Calculated properties

| Compound | Symmetry | System | Functional | Remark | Electron work function [eV] |
|---|---|---|---|---|---|
| L12 PtNi3 | Pm-3m | (311) facet, 5.4 Å film | DFT (r2SCAN) | - | 4.68 |
| Cs2TaF2Br4 | C2/m | (110) facet, 6.1 Å film | hybrid DFT (HSE06) | - | 3.57 |
| Ca6AgGa5 | Cmmm | (010) facet, 7.7 Å film | DFT-PBEsol | - | 3.46 |
| La2Pt2Au | P4/mbm | (101) facet, 12.1 Å film | vdW-DF-cx | - | 2.39 |
| BaIrNiAs2 | I-4m2 | (100) facet, 6.0 Å film | r2SCAN+rVV10 | - | 3.48 |
| ordered MnAs0.5Sb0.5 | P-6m2 | (11-20) facet, 3.7 Å film | v2-sregTM | - | 4.65 |
| Mg3RhCu2 | P4/mmm | (110) facet, 11.1 Å film | HISS | - | 4.07 |
| Y2Pt2Bi | P4/mbm | (100) facet, 11.8 Å film | r2SCAN+SOC | - | 3.37 |
| W2Pt4Ni3 | - | (100)-oriented slab, about 8 Å thick (on the ordered crystal's own axes), with Pd for the outermost Ni | hybrid DFT (HSE06) | - | 4.25 |
| Y3PTe2 | - | (10-10)-oriented slab, about 11 Å thick (on the ordered crystal's own axes), with Se for the outermost Te | DFT-PBEsol | - | 3.25 |
| Nb2RhCo | P4/mmm | (110) facet, 5.9 Å film | r2SCAN-L | - | 4.19 |
| HfPd5Cu2 | I4/mmm | (100) facet, 6.0 Å film | DFT-PBEsol | - | 4.82 |
| CoNi3Cu2 | P3m1 | (11-20) facet, 6.2 Å film | DFT-PBEsol | - | 4.61 |
| ZrNbAlC | P-6m2 | (11-20) facet, 4.8 Å film | r2SCAN+rVV10 | - | 3.59 |
| Zr2TaC2N | P3m1 | (11-20) surface, 8.1 Å film | r2SCAN+SOC | - | 3.05 |
| simple cubic polonium | - | (111) facet, 11.4 Å film | SOGGA | doubtful | 5.01 |